First-principles data

MACE-MPA-0 (machine-learned potential) gives a neutral vacant Ge site (Va$_{\mathrm{Ge}}$) in SnGeSi$_6$ [Pmm2, #25] (32-atom supercell, referenced to the pure elements) a defect formation enthalpy ΔH$_f$ of 2.56 eV.
HSE06 gives a vanadium-on-Nb substitution in fergusonite YNbO$_4$ (1/4 substitution) a lattice constant a of 7.248 angstrom, a b-axis lattice constant of 11.04 angstrom, a cell length c of 5.132 angstrom, a doped-site bond distance d$_{avg}$, averaged over the 4 nearest neighbours of 1.719 angstrom and a relative variation of the volume per atom of -0.034 %.
PBEsol gives the (10-10) surface of wurtzite BP [P63mc] (13.8 Å film) an ionization potential (IP) of 4.92 eV.
PET-OMAD-S (machine-learned potential) gives TaV$_5$C$_6$ [C2/m, #12] an E$_f$ of -0.54 eV per atom.
LDA predicts that a neutral Cu-on-Sc antisite (Cu$_{\mathrm{Sc}}$) in Mg$_2$ScCu [P4mm, #99] (32-atom host supercell) has a density of electronic states g(E) within roughly 0.4 eV on either side of the Fermi level of 0.609 states/eV per atom.
MS-PBEl predicts that Sc$_2$TaNbO$_8$ [Immm, #71] has a conduction-band effective mass of 0.97 m_e.
BLYP predicts that a neutral Rh vacancy (next to 6 Ga and 3 Mg) in MgRhGa [P31m] (27-atom cell) has a density of electronic states g(E) within roughly 0.4 eV on either side of the Fermi level of 0.391 states/eV per atom.
SevenNet-0 (machine-learned potential) predicts that a Sc-on-Ba substitution (Sc$_{\mathrm{Ba}}$) (10-fold site) in BaIrO$_3$ [C2/c, #15] (1/6 substitution) has a substitution energy of -0.88 eV.
r2SCAN predicts that stannite Ag$_2$CdGeSe$_4$ (100) (slab thickness = 11.7 Å) has a calculated band gap of 1.06 eV.
PBEsol gives Cd substituting for Nb in Nb3Ir [Pm-3n] (1 in 24) (remark: doubtful) a substitution energy of 1.39 eV.
r2SCAN gives a neutral vacant Ir site (Va$_{\mathrm{Ir}}$) in Ti$_3$Ir [Fm-3m, #225] (32-atom host supercell) a mean radial displacement of the defect's first coordination shell (positive outward) of -0.155 angstrom and a greatest distance moved by any host atom of 0.288 angstrom.
Hartree-Fock gives a Pb-on-Al substitution (Pb$_{\mathrm{Al}}$) (site 1 of 2) in InAl$_2$P$_3$ [R3, #146] (1/16 substitution) a calculated energy separation between the highest filled and lowest empty states of 5.548 eV.